Simulation summary

## ordered Zn0.75Cd0.25Cl2 (R-3m, rhombohedral), two-dimensional crystal, 1-layer-thick film
r2SCAN+D3(BJ) results
electron affinity (EA): 3.1 eV

## SbAs (antimony arsenide) (R3m, rhombohedral), neutral antimony vacancy, 32-atom supercell, As-rich conditions
DFT-PBEsol results
ΔEf: 1.6 eV

## MgCdSeS (Cm, monoclinic)
DFT-PBEsol results
ΔHf: -1.0 eV per atom

## InAlO3 (Cc), (010) surface, 12.1 Å film
DFT-PBEsol results
⟨dNN⟩: 1.813 Å
film thickness t from the outermost nuclear positions: 11.21 Å
closest atom–atom distance: 1.705 Å

## LaPd2As2 (I4/mmm), neutral Pd-on-La antisite, 25-atom cell
DFT-PBE results
average outward relaxation of the first-neighbor shell around the defect: 0.018 Å
largest displacement of a host atom: 0.148 Å

## ZrSn2S6 (C2/m, monoclinic)
GLLB-SC results
computed VBM–CBM gap: 1.7 eV

## TiSi2O6 (C2/c, monoclinic)
DFT-PBE results
computed VBM–CBM gap: 3.4 eV

## CrOCl (Pmmn), sheet, 2 layers
rev-vdW-DF2 results
cleavage energy: 0.2 J m⁻²

## Ti2CN (R-3m, rhombohedral), neutral titanium vacancy, 28-atom supercell, elemental reference states
DFT (LDA) results
ΔEf: 6.4 eV

## PtPdNi2Ge4 (Pm, monoclinic)
DFT-r2SCAN results
average volume per atom: 15 A^3/atom

## MgZn2O3 (P3m1, trigonal), neutral zinc vacancy (site 2 of 2), in-plane biaxial strain of +0.75%, (0001) orientation (pseudocubic {111}), 24-atom simulation cell
DFT-PBE results
average outward relaxation of the first-neighbor shell around the defect: 0.204 Å
largest displacement of a host atom: 0.224 Å

## ZrSiS (zirconium silicon sulfide) (Cmme, orthorhombic), neutral zirconium vacancy, +1.6% biaxial (110) strain, 24-atom supercell, elemental reference states
DFT-PBE results
remark: doubtful: it includes the strain energy of another functional's geometry
ΔEf: 4.4 eV

## V5Si3 (P63/mcm), Mo substituting for V (8-fold site), 1 in 20
PET-OMat-S (machine-learned potential) results
substitutional energy: 0.7 eV

## TaNbAsP (Pc, monoclinic)
PET-OMat-S (machine-learned potential) results
bulk modulus B: 181 GPa

## InGa5P6 (P1, triclinic)
DFT-HSE06 results
computed maximum bandgap in the neighbourhood of the Fermi energy: 2.201 eV
computed energy gap between occupied and unoccupied states: 2.201 eV

## Si3GeSn2 (Imm2, orthorhombic), (100) surface, slab thickness 6.2 Å, H-passivated
DFT-PBEsol results
excess energy per unit surface area vs. the bulk and free H2 molecules: 0.260 J m⁻²

## PdPt3Al3Ge (P1, triclinic)
DFT-r2SCAN results
remark: doubtful: it includes the strain energy of another functional's geometry
ΔHf: -0.9 eV per atom

## GdN (Fm-3m), (001) surface, 19.7 Å film
DFT-PBEsol results
maximum atom-resolved spin moment: 6.813 Bohr magnetons

## ZnCdTe2 (P-4m2)
PET-OMAD-S (machine-learned potential) results
average volume per atom: 31 A^3/atom

## BaCrO2 (P4/mmm, tetragonal), indium dopant on a chromium site, 1/8 substitution
PBEsol+U results
net spin magnetic moment per cell: 3 Bohr magnetons
maximum atom-resolved spin moment: 3.503 Bohr magnetons

## VIr3 (I4/mmm, tetragonal)
PBE+rVV10L results
D(E) averaged from about 0.2 eV below to about 0.2 eV above EF: 0.737 states/eV per atom
Fermi velocity averaged over the Fermi surface: 4.165 10⁵ m/s

## BeGeAsP (Pm, monoclinic), neutral phosphorus vacancy (next to 3 Be and 1 Ge), calculated in a cell of 32 atoms
DFT-PBE results
D(E) averaged from about 0.4 eV below to about 0.4 eV above EF: 0.117 states/eV per atom

## LaNi2Pt3 (Cmmm, orthorhombic)
DFT-r2SCAN results
remark: doubtful: it includes the strain energy of another functional's geometry
ΔHf: -0.7 eV per atom

## BaTi2As2O (P4/mmm), Y substituting for Ba, 1 in 4
DFT-PBE results
lattice constant a: 4.035 Å
lattice constant c: 7.146 Å
⟨d⟩ from the doped site to its 22 NNs: 3.781 Å
relative change in mean atomic volume: -4.436 %